Calculated properties

formula & symmetry & case & functional & remark & result \\
\hline
Si$_{2}$GeSn & R3m & -0.5% uniaxial strain along [11-20] & r²SCAN & doubtful: the gap is so narrow that the bands may be crossed or inverted & theoretical band gap 0.12 eV \\
HfTiN & Cmmm & - & PW91 & - & mean density of states in a window of roughly ±0.2 eV centred on E$_{F}$ 0.467 states/eV per atom \\